DFT results

With r2SCAN+rVV10 with PBEsol's Born charges and ε∞, we obtain for rutile TiO2 ((110) film strained 50% of the way to the lattice of SnO2, space group Ima2, the ideal rutile cell's axes a ≤ b, single domain at 0 K and fixed strain) (remark: this method missed its lab check; the cell is polar, so this may be a frozen ferroelectric's response; undoped rutile TiO2 comes out much too soft) an out-of-plane εr between E = −1 and +1 MV/cm of 117, an out-of-plane ΔP at 1 MV/cm of 10.28 μC/cm2 and an electrostatic energy density stored at 1 MV/cm along the film normal of 5.54 J/cm³.
With HSE06 on r2SCAN+rVV10 geometries, we obtain for Zn and Zr co-doped wurtzite AlN (8.33% and 8.33% of cation sites, respectively) (stress-free, one quasi-random Al40Zn4Zr4N48 cell, uniform polarization reversal through the layered hexagonal structure) (remark: not checked against measurements) an activation barrier for ferroelectric switching of 185.4 meV per formula unit.